Computed values

## Mg3 Si2 Sr3 Zn1 (P-62m)
DFT-PBEsol results
remark: without LO-TO splitting
highest optical phonon frequency at Γ: 227 1/cm

## Cu4 Ga1 Sc1 (F-43m)
DFT-PBEsol results
remark: without LO-TO splitting
highest optical phonon frequency at Γ: 350 1/cm